Simulation summary

* V2Ni7 (C2/m): SevenNet-l3i5 (machine-learned potential) (remark: without LO-TO splitting) highest Γ-point phonon frequency 407 cm^-1
* monoclinic InNbP₂O₈ (C2/m, #12): DFT-HSE06 theoretical VBM–CBM gap 3.12 eV
* trigonal SrScAg₂Ga₂ (P3̄m1, #164), +2.25% uniaxial strain parallel to [0001]: DFT-r2SCAN N(E) within ~0.2 eV of EF 0.494 states/eV per atom, total energy per atom referenced to zero strain 3.054 meV per atom, uniaxial stress (tension positive) 1.900 GPa
* Ni3Ti-type HfPd₃: DFT-r2SCAN N(E) within ~0.4 eV of EF 0.149 states/eV per atom
* monoclinic CF₂OS (P2₁/c, #14), ε_biax = -2.25% in the (010) plane: r2SCAN+rVV10 theoretical lowest direct band-gap energy E_dir 3.562 eV
* tetragonal Rb₂TeCl₄Br₂ (I4/mmm, #139), +0.8% uniaxial strain parallel to [110]: DFT-r2SCAN atomic volume 32.2 Å³/atom
* tetragonal ZrSiS₄ (I4₁/amd, #141), pressure: 4 GPa: PBEsol0 theoretical lowest direct band-gap energy E_dir 3.457 eV
* BiTaTe4 (C2/m): r2SCAN+D3(BJ) calculated density 7.781 g/cm³, nearest-neighbor distance averaged over all atoms 2.847 Å, length of lattice vector a 14.63 Å, lattice parameter b 3.988 Å, unit-cell parameter c 7.468 Å, β angle of the conventional unit cell 118.1 °
* monoclinic Rb₃KCu₂Sb₂ (Pm, #6), -3.6% uniaxial strain parallel to [100]: DFT-r2SCAN largest K–ligand distance in the first coordination shell 4.682 Å, average transverse strain 1.572 %
* monoclinic Ba₂BiSbO₂Te₃ (Cm, #8): MACE-MPA-0 (machine-learned potential) (remark: without LO-TO splitting) highest Γ-point phonon frequency 560 cm^-1
* hexagonal CsMnBr₃ (P6₃/mmc, #194), ε_biax = +1% in the (0001) plane: DFT-PBEsol (remark: not the ground state) electron effective mass m* 1.37 m_e
* Au7Ag (Fm-3m): DFT-PBEsol atomic volume 17.0 Å³/atom
* orthorhombic Au₂HgSnS₂Te₂ (Fmm2, #42): PBEsol+D3(BJ) N(E) within ~0.2 eV of EF 0.149 states/eV per atom
* rhombohedral Ge₃Si₆C (R3m, #160): PET-OMAD-S (machine-learned potential) VRH shear modulus G 48.73 GPa, Young's modulus E in the Hill approximation 123.8 GPa, c11 151.7 GPa, c12 57.41 GPa, c13 50.08 GPa, c33 194.8 GPa
* MgGeIn2Sb2O8 (Cm): SevenNet-0 (machine-learned potential) (remark: doubtful: it relaxed to a cell whose proportions differ from the given one's by over 8%) VRH shear modulus G 16.42 GPa, Young's modulus E in the Hill approximation 43.21 GPa, Poisson's ratio (Voigt–Reuss–Hill average) 0.316, polycrystalline longitudinal elastic wave velocity vl 3.478 km s⁻¹, aggregate shear-wave velocity VS 1.803 km s⁻¹, ΘD (elastic) 236.5 K
* Bi2S2Se (Immm): MS-B86bl atomic volume 30.6 Å³/atom
* hexagonal TaNbPd₆ (P6̄m2, #187), ε_biax = -1% in the (112̄0) plane: PET-MAD-S 1.6 (machine-learned potential) total energy per atom referenced to zero strain 2.862 meV per atom, mean in-plane normal stress in the tension-positive convention -3.032 GPa
* orthorhombic Sr₂Bi₂O₇ (Imma, #74): DFT-r2SCAN atomic volume 15.2 Å³/atom
* Fe4NiGa2 (R-3m), +1.5% biaxial strain in the (0001) plane: DFT (LDA) net magnetization 1.17 μB/atom
* NiBi2O6 (Pnnm): vdW-DF3-opt1 N(E) within ~0.4 eV of EF 0.297 states/eV per atom
* tetragonal Li₄UO₅ (I4/m, #87), ε_biax = +1.5% in the (001) plane: N12 lowest optical-branch frequency at the BZ center (negative for an imaginary mode) 145.6 cm^-1, relative permittivity εr (electronic contribution, averaged over directions) 4.185, orientationally averaged refractive index in the long-wavelength limit 2.046, signed birefringence (nε − nω) 0.085
* tetragonal CH₄N₂Se (P4/nmm, #129): r2SCAN+D3(BJ) mh* (harmonic average over directions) 1.668 m_e
* monoclinic Fe₄Pt₃Pd₂ (C2/m, #12): SevenNet-0 (machine-learned potential) atomic volume 14.0 Å³/atom
* tetragonal Nb₅W₄Cr (P4/mmm, #123): SevenNet-l3i5 (machine-learned potential) heat of formation -0.05 eV atom⁻¹